Simulation summary

| Crystal | Symmetry | Theory | Formation energy [eV per atom] |
|---|---|---|---|
| Li4Ga2Al | R-3m | DFT-r2SCAN | -0.3 |